{"compound": "K2NiF4-type Sr2HfO4", "method": "DFT (r2SCAN)", "volume [Å³/atom]": 15.2}
{"compound": "SrRuGe3", "space_group": "I4mm", "system": "Cu substituting for Ru, 1 in 5", "method": "DFT (r2SCAN)", "lattice constant a [Å]": 4.469, "lattice constant c [Å]": 10.13, "mean distance from the doped site to its 5 nearest neighbours [Å]": 2.503, "change in volume per atom [%]": -0.272}
{"compound": "Ba2Rh", "space_group": "P4_2/mnm", "method": "DFT (r2SCAN)", "density of states within about 0.4 eV of the Fermi level [states/eV per atom]": 0.792}
{"compound": "Ta3Mo2", "space_group": "I4/mmm", "system": "(110) surface plane, 6.8-Å-thick slab", "method": "N12", "density of states within about 0.2 eV of the Fermi level [states/eV per atom]": 0.966}